Computed values

At the B2GP-PLYP-D3(BJ)//ωB97X-D3(BJ) level, Cl⁻ formation from gaseous GeCl(NH2)3 by electron-induced ion-pair dissociation, leaving Ge(NH2)3⁺ (remark: not checked against measurements) shows a thermochemical threshold Eth(0 K) of 6.74 eV.